Calculated properties

DFT-r2SCAN run on CsZnP (P63/mmc) finished: density = 4.48 g/cm³, energy above competing phases = -69 meV/atom, cohesive energy = 2.38 eV/atom
r2SCAN+U run on BaY2NiO5 (Immm) finished: elongation of the equilibrium shape = 1.07, flatness of the equilibrium shape = 1.084, mean surface energy of the equilibrium shape = 1.13 J/m², formation energy of a 5 nm particle = -3.003 eV per atom, sphericity of the equilibrium shape = 0.93
optB86b-vdW run on Pd2S3 (Pmmn) finished: exfoliation energy = 22.0 meV/Å²
DFT-HSE06 run on Hg3In2Se6 (R3) finished: theoretical band gap = 0.96 eV
DFT-r2SCAN run on Fe5CoGe6 (P2/m), (101) facet finished: work function = 4.51 eV
RPBE run on Hf2SiAs3 (P-4m2), (001) facet, slab: large finished: adsorption energy of OH by RPBE = 0.06 eV
DFT-r2SCAN run on Li3MnGa4 (I4/mmm) finished: formation energy = -0.27 eV per atom
DFT-r2SCAN run on Sr2GdTaO6 (P21/c) finished: theoretical band gap = 4.11 eV
DFT-r2SCAN run on ScNi4As2 (P42/mnm) finished: theoretical band gap = 0.00 eV
r2SCAN+rVV10 run on USnTe4 (Imm2) finished: volume = 33.6 Å³ per atom
DFT-r2SCAN run on CaIrCu (Imma) finished: formation energy = -0.38 eV per atom
r2SCAN+U+rVV10 run on Ni-diopside (CaNiSi2O6) finished: magnetic moment = 0.00 μB per atom
r2SCAN+rVV10 run on Hf2GaSb3 (P-4m2) finished: formation energy = -0.54 eV per atom
RPBE run on AgGeSiP3 (Cm), (010) facet finished: adsorption energy of H by RPBE = -0.18 eV
DD-r2SCANH with spin-orbit coupling run on ZrTi2O6 (P1) finished: theoretical band gap = 4.68 eV
the study of a defect (r2SCAN+rVV10, along one configuration coordinate) run on MgZnSn2As4 (I-4), Ag_Zn center finished: width of the defect's emission band at half its height, at 300 K = 0.14 eV
r2SCAN+rVV10 run on ramsdellite titanium dioxide, (001) facet finished: surface energy = 0.78 J/m²; vs experiment: TiO2 (rutile, P42/mnm): mean surface energy = 2.2 J/m² (surface enthalpy)
r2SCAN+rVV10 run on Na2AgGdBr6 (R-3), (10-11) facet finished: adsorption energy of CO by the try's functional = -0.364 eV, length of the adsorbed CO's bond = 1.123 Å
r2SCAN+rVV10 run on TlInS2-II (R-3m) finished: bulk modulus = 58 GPa
DFT-r2SCAN run on Ca2MoO5 (C2) finished: magnetic moment = 0.00 μB per atom
r2SCAN+rVV10 run on HgCd2S3 (Cc), (33-1) facet finished: surface energy = 0.51 J/m²
r2SCAN+rVV10 run on Y3Pd4Ga7 (C2/m), no spin finished: volume = 17.9 Å³ per atom
RPBE run on MgHf4N5 (I4/m), (001) facet (remark: on (001), next to Hf and N) finished: barrier to splitting gaseous H2 in RPBE = 0.75 eV, transition-state energy for splitting H2 in RPBE = 0.75 eV, energy of H2's fragments side by side in RPBE = 0.56 eV
DFT-r2SCAN run on YNi3Si2 (C2/m), (201) surface finished: surface energy = 2.00 J/m²
DFT-r2SCAN run on Sc2Co12Ge7 (P-6) finished: bulk modulus = 140 GPa
rev-vdW-DF2 run on Ga8TiGe3Br32 (C2/m) finished: density = 4.00 g/cm³, energy above competing phases = 30 meV/atom
r2SCAN+rVV10 run on Ag2HgSnTe2S2 (C2), (100) facet finished: surface energy = 0.32 J/m²
DFT-r2SCAN run on TaBe3 (R-3m), (0001) surface (remark: on the TaBe2 side of (0001), next to Be and Ta) finished: barrier to splitting adsorbed H2 in r2SCAN = 0.13 eV, energy of H2's fragments side by side in r2SCAN = -1.15 eV, transition-state energy for splitting H2 in r2SCAN = -0.33 eV
DFT-PBEsol run on Pt5AgSi (P4/mmm) finished: theoretical band gap = 0.00 eV
DFT-r2SCAN run on Ti7Sn4 (P63/mmc) finished: density = 6.41 g/cm³, energy above competing phases = 9 meV/atom, cohesive energy = 4.54 eV/atom, states at Fermi level = 0.59 per eV per atom
r2SCAN+rVV10 run on alpha-Ti (P63/mmc), no spin finished: density = 4.63 g/cm³, cohesive energy = 4.90 eV/atom, states at Fermi level = 0.803 per eV per atom; vs experiment: Ti (hexagonal, P63/mmc): density = 4.54 g/cm³; Ti (α (hcp), P63/mmc): cohesive energy = 4.85 eV per atom
r2SCAN+rVV10 run on Rb2Ca2Si2O7 (P-31m) finished: bulk modulus = 106 GPa